compound; case; theory; lowest optical-branch frequency at the BZ center (negative for an imaginary mode) [1/cm]
CsCl-type FeRh; (001)-plane biaxial strain: -4.5%, cell clamped out of plane; PBEsol; 237.8